{"formula": "orthorhombic GeN2Zn", "sg": "Pna2_1", "case": "+1% uniaxial strain along [100]", "xc": "GLLB-SC", "computed Eg [eV]": 3.09, "expt.": "unstrained GeN2Zn (Pna21): band gap = 3.4 eV (photoluminescence)"}
{"formula": "CaIrO3-type GeMgO3", "case": "-0.5% biaxial strain in the (100) plane", "xc": "TPSS", "strain-induced change in total energy [meV/atom]": 0.804, "mean in-plane stress σ∥ (positive = tensile) [GPa]": -2.263}
{"formula": "GeO", "sg": "P213", "xc": "PBEsol", "atomic volume [A^3/atom]": 14.1}
{"formula": "orthorhombic Al3Au6Nb2Ta", "sg": "Cmmm", "xc": "r2SCAN", "atomic volume [A^3/atom]": 16.7}
{"formula": "tetragonal AlAu2Zn", "sg": "P4/mmm", "xc": "SCAN+rVV10", "atomic volume [A^3/atom]": 15.2}
{"formula": "orthorhombic AuLaS3Sr", "sg": "Cmcm", "case": "on the lattice of SrYAuS3", "xc": "HSE06", "lowest Γ-point phonon frequency excluding acoustic modes (imaginary reported as negative) [1/cm]": 41.72}
{"formula": "monoclinic ordered ZnGaSnSb2.5As0.5", "sg": "C2", "xc": "PET-OMat-S (machine-learned potential)", "lowest Γ-point phonon frequency excluding acoustic modes (imaginary reported as negative) [1/cm]": 37.85}
{"formula": "Cu2NbAs2", "sg": "P-3m1", "xc": "r2SCAN", "remark": "without LO-TO splitting", "highest optical phonon frequency at Γ [1/cm]": 228}